Formula, Space group, Case, Method, Wave-like tunneling fraction of the lattice thermal conductivity at room temperature from the Boltzmann transport equation in r2SCAN with the mass of one element altered [%], "Γ_4ph/Γ_total of heat-carrying phonons at room temperature (r2SCAN, BTE, mass of one element changed) [%]", "Mean free path above which phonons carry half of the heat at room temperature (Boltzmann transport equation, r²SCAN, altered mass for one element) [nm]", "κ_ph,a (300 K, r2SCAN BTE, modified mass for one atomic species) [W m⁻¹ K⁻¹]", "b-axis lattice thermal conductivity at room temperature (BTE, r2SCAN) with the atomic mass of one element changed [W m⁻¹ K⁻¹]", "κ_ph ∥ c (300 K, phonon BTE, DFT-r2SCAN, modified mass for one element) [W m⁻¹ K⁻¹]"
ordered MgTe0.25Se0.75, "R3m, #160", "temperature: 300, mass of: Mg, mass: 65.4", "Boltzmann equation in r2SCAN+rVV10, with Mg's mass set to 65.4", 2.00, 16.0, 62.7, 10.00, 10.00, 6.65
ScSe2, "C2/m, #12", "temperature: 300, mass of: Sc, mass: 300.0", "Boltzmann equation in r2SCAN, with Sc's mass set to 300", 1.79, 10.9, 36.0, 1.88, 5.37, 4.92
CaSnO3, R-3, "temperature: 300, mass of: Ca, mass: 65.4", "Boltzmann equation in r2SCAN, with Ca's mass set to 65.4", 2.17, 3.1, 85.0, 12.79, 12.79, 9.14
LiSnN, "P63mc, #186", "temperature: 300, grain: 20, mass of: Li, mass: 23.0", "Boltzmann equation in r2SCAN+rVV10, with Li's mass set to 23", 3.47, 17.6, 15.3, 5.08, 5.08, 1.85
Cu2CdSiTe2S2, "C2, #5", "temperature: 300, mass of: S, mass: 127.6", "Boltzmann equation in r2SCAN, with S's mass set to 127.6", 2.87, 13.4, 92.9, 3.17, 3.48, 3.72
PtSi3P2, "P1, #1", "temperature: 300, mass of: Pt, mass: 29.0", "Boltzmann equation in r2SCAN, with Pt's mass set to 29", 0.21, 2.6, 202.8, 46.79, 51.59, 47.71
hexagonal InGaO3, -, "temperature: 300, grain: 20, mass of: In, mass: 45.0", "Boltzmann equation in r2SCAN, with In's mass set to 45", 1.00, 3.0, 58.9, 26.37, 26.37, 22.13
chalcopyrite CdSnP2, I-42d, "temperature: 300, mass of: P, mass: 74.9", "Boltzmann equation in r2SCAN+rVV10, with P's mass set to 74.9", 1.04, 14.6, 289.3, 12.16, 12.16, 12.45
ZnBeO2, "I-42d, #122", "temperature: 300, mass of: Be, mass: 65.4", "Boltzmann equation in r2SCAN, with Be's mass set to 65.4", 1.36, 4.6, 139.0, 31.62, 31.62, 25.98
chalcopyrite CuAlS2, I-42d, "temperature: 300, mass of: S, mass: 127.6", "Boltzmann equation in r2SCAN, with S's mass set to 127.6", 1.28, 17.3, 131.3, 9.06, 9.06, 9.49
ordered CdSe0.75S0.25, "R3m, #160", "temperature: 300, mass of: Cd, mass: 200.6", "Boltzmann equation in r2SCAN, with Cd's mass set to 200.6", 2.16, 44.3, 101.3, 5.24, 5.24, 5.31
Zn3BeTe4, I-42m, "temperature: 300, mass of: Be, mass: 65.4", "Boltzmann equation in r2SCAN+rVV10, with Be's mass set to 65.4", 0.85, 14.8, 260.4, 16.05, 16.05, 15.19
γ-Mg2GeO4, -, "temperature: 300, mass of: Mg, mass: 100.0", "Boltzmann equation in r2SCAN, with Mg's mass set to 100", 1.42, 4.2, 219.5, 23.68, 23.68, 23.68
Mg2HgTe3, "Imm2, #44", "temperature: 300, mass of: Hg, mass: 112.4", "Boltzmann equation in r2SCAN, with Hg's mass set to 112.4", 2.74, 28.5, 85.7, 2.13, 2.85, 2.31
AcOCl, "P4/nmm, #129", "temperature: 300, mass of: O, mass: 32.0", "Boltzmann equation in r2SCAN, with O's mass set to 32", 2.19, 6.6, 17.4, 5.93, 5.93, 1.94
CaBe2As2, "P-3m1, #164", "temperature: 300, mass of: Be, mass: 24.3", "Boltzmann equation in r2SCAN, with Be's mass set to 24.3", 0.90, 7.6, 27.1, 16.73, 16.73, 8.66
ZnIn2GeAs4, "I-42m, #121", "temperature: 300, grain: 20, mass of: Zn, mass: 30.0", "Boltzmann equation in r2SCAN+rVV10, with Zn's mass set to 30", 0.71, 12.1, 184.8, 14.52, 14.52, 13.82
monoclinic InTaO4, -, "temperature: 300, mass of: In, mass: 45.0", "Boltzmann equation in r2SCAN, with In's mass set to 45", 2.93, 3.4, 60.9, 12.14, 9.10, 15.79
LaSc3Te6, "P21/m, #11", "temperature: 300, mass of: Te, mass: 32.0", "Boltzmann equation in r2SCAN+rVV10, with Te's mass set to 32", 9.77, 5.3, 28.4, 1.32, 3.20, 2.04
YAgO2, P63/mmc, "temperature: 300, mass of: Ag, mass: 197.0", "Boltzmann equation in r2SCAN, with Ag's mass set to 197", 0.80, 16.3, 49.2, 13.36, 13.36, 22.08
Zn2VN3, "Cmc21, #36", "temperature: 300, grain: 20, mass of: V, mass: 180.9", "Boltzmann equation in r2SCAN, with V's mass set to 180.9", 0.46, 7.7, 196.0, 37.72, 38.25, 40.80
Mg2CdO3, "Cmc21, #36", "temperature: 300, mass of: Cd, mass: 24.3", "Boltzmann equation in r2SCAN, with Cd's mass set to 24.3", 1.47, 7.7, 55.1, 29.94, 33.41, 42.44
alpha-AgGaO2, "R-3m, #166", "temperature: 300, mass of: Ga, mass: 39.6", "Boltzmann equation in r2SCAN, with Ga's mass set to 39.6", 0.74, 15.1, 41.4, 24.83, 24.83, 32.08
Ga2SiO5, "Pnnm, #58", "temperature: 300, mass of: Ga, mass: 27.0", "Boltzmann equation in r2SCAN, with Ga's mass set to 27", 12.38, 9.3, 32.8, 4.23, 7.45, 7.45
Cu2HgSiTe2Se2, "Fmm2, #42", "temperature: 300, mass of: Hg, mass: 112.4", "Boltzmann equation in r2SCAN+rVV10, with Hg's mass set to 112.4", 10.52, 32.4, 11.7, 1.13, 1.31, 0.87
ordered Mg0.5Zn0.5SiSb2, "I-4, #82", "temperature: 300, mass of: Sb, mass: 31.0", "Boltzmann equation in r2SCAN, with Sb's mass set to 31", 0.91, 8.6, 234.2, 10.70, 10.70, 10.10
AuScO2, P63/mmc, "temperature: 300, mass of: Au, mass: 63.5", "Boltzmann equation in r2SCAN, with Au's mass set to 63.5", 1.14, 13.0, 101.4, 17.33, 17.33, 33.16
luzonite-type In0.25Ga0.75As, -, "temperature: 300, mass of: Ga, mass: 137.3", "Boltzmann equation in r2SCAN+rVV10, with Ga's mass set to 137.3", 1.00, 18.0, 490.1, 30.84, 30.84, 30.84
monoclinic Cu2SiS3, -, "temperature: 300, mass of: S, mass: 127.6", "Boltzmann equation in r2SCAN, with S's mass set to 127.6", 3.38, 11.0, 122.7, 4.70, 4.16, 4.93
chalcopyrite CuAlTe2, -, "temperature: 300, mass of: Al, mass: 63.5", "Boltzmann equation in r2SCAN, with Al's mass set to 63.5", 1.00, 17.0, 170.1, 10.80, 10.80, 10.83
Cd6GeO8, Fm-3m, "temperature: 300, mass of: Ge, mass: 195.1", "Boltzmann equation in r2SCAN, with Ge's mass set to 195.1", 9.11, 7.5, 48.1, 4.64, 4.64, 4.64
ordered CdGeAs1.5P0.5, "C2, #5", "temperature: 300, mass of: Ge, mass: 118.7", "Boltzmann equation in r2SCAN+rVV10, with Ge's mass set to 118.7", 1.00, 15.0, 231.1, 7.96, 8.43, 8.24